Task: estimate the HSE06 result for CdZn2STe2 in C222 (remark: without LO-TO splitting).
Answer: highest optical phonon frequency at Γ 250 cm^-1

Task: estimate the PBEsol result for zinc diarsenide (ZnAs2) in Pna21 (in the unit cell of ZnP2) (remark: without LO-TO splitting).
Answer: highest optical phonon frequency at Γ 360 cm^-1

Task: estimate the r2SCAN result for MnGe4S2Se3 in R3m (remark: not the ground state; without LO-TO splitting).
Answer: highest optical phonon frequency at Γ 259 cm^-1

Q: What does HSE06 give for In2AlBP4 in Amm2 (remark: without LO-TO splitting)?
A: The highest optical phonon frequency at Γ is 605 cm^-1.

Q: What does PET-MAD-S 1.6 (machine-learned potential) give for InGa3As2Sb2 in R3m (in the unit cell of InAl3As2Sb2) (remark: without LO-TO splitting)?
A: The highest optical phonon frequency at Γ is 255 cm^-1.

Task: estimate the r2SCAN result for FeGe2 in I4/mcm (+0.8% biaxial strain in the (110) plane) (remark: without LO-TO splitting).
Answer: highest optical phonon frequency at Γ 293 cm^-1

Task: estimate the PBEsol result for cubic perovskite BaMoO3 (under uniaxial strain of -1% in the [001] direction) (remark: without LO-TO splitting).
Answer: highest optical phonon frequency at Γ 591 cm^-1

Task: estimate the PET-OMAD-S (machine-learned potential) result for Zr5MoC2N4 in P-6m2 (remark: without LO-TO splitting).
Answer: highest optical phonon frequency at Γ 666 cm^-1

Task: estimate the PBEsol result for BaHgIn3 in I-4m2 (remark: without LO-TO splitting).
Answer: highest optical phonon frequency at Γ 160 cm^-1

Q: What does SevenNet-0 (machine-learned potential) give for Pt2AuZn in Pmm2 (remark: without LO-TO splitting)?
A: The highest optical phonon frequency at Γ is 152 cm^-1.

Q: What does PBEsol give for MgScGa6 in P4/mmm (remark: without LO-TO splitting)?
A: The highest optical phonon frequency at Γ is 243 cm^-1.

Task: estimate the PBEsol result for Pt2NiAl3 in R3m ((11-20) biaxial strain, ε = +0.5%) (remark: without LO-TO splitting).
Answer: highest optical phonon frequency at Γ 325 cm^-1